| crystal | space group | case | method | computed E_g [eV] |
|---|---|---|---|---|
| Li2ThSnSe4 | P2/m | -3% biaxial strain in the (001) plane, other dimensions held | PBEsol | 0.30 |